Si0.5Ge0.5(100)-(2×1), with one H on each dimer atom, after replacing 6.5 H per nm² by I, 1.23 nm² cell
functional: r²SCAN+rVV10
remark: one random arrangement of the alloy
number of broken back bonds in the cell: 0.0

dissociation of gaseous InCl(OH)2⁻ into InCl(OH) and OH⁻
functional: ωB97M-V//ωB97X-D3(BJ)
remark: not checked against measurements
dissociation energy at 0 K: 3.51 eV